Simulation summary

Q: What does DFT-r2SCAN give for Pt₂RhNi [Cmmm]?
A: The total DOS at the Fermi energy calculated with SOC is 0.95 per eV per atom and the cohesive energy per atom with spin-orbit coupling (SOC) is 5.12 eV atom⁻¹.

Q: What does DFT-r2SCAN give for Pt₆PdFe₂ [C2/m]?
A: The total DOS at the Fermi energy calculated with SOC is 0.75 per eV per atom.

Q: What does DFT-r2SCAN give for Ga₆CuIrBa₂ [R3̄m]?
A: The total DOS at the Fermi energy calculated with SOC is 0.40 per eV per atom.

Q: What does DFT-r2SCAN give for PtCu6Zn2 [C2/m]?
A: The total DOS at the Fermi energy calculated with SOC is 0.27 per eV per atom and the cohesive energy per atom with spin-orbit coupling (SOC) is 3.64 eV atom⁻¹.